1. bare (110) face of tungsten, reaction [C4H10O3P]H* + HfCl4 → [C4H10O3P]HfCl3* + HCl at a full inhibitor layer of butylphosphonic acid (bound by BuPO3H2 → PC4H10O3* + ½ H2; 5.4 per nm²), in-plane cell area 1.48 nm², pressure of the gas 10 Pa: transition-state theory on rev-vdW-DF2//r²SCAN+rVV10 (remark: not checked against measurements; from a constrained structure, not a true saddle; the final products' energy is unknown; with estimated vibrations) log10 of the net turnover frequency in s⁻¹ at 150 °C, neglecting competing reactions -36.3, log10 of the net turnover frequency in s⁻¹ at 250 °C, neglecting competing reactions -29.5, log10 of the net turnover frequency in s⁻¹ at 350 °C, neglecting competing reactions -24.9